Calculated properties

## SnGeSi<sub>4</sub> (P3m1)
LDA results
calculated direct band gap: 0.467 eV

## wurtzite ZnO (P63mc)
PW91 results
calculated direct band gap: 0.839 eV
experimental value: band gap 3.44 eV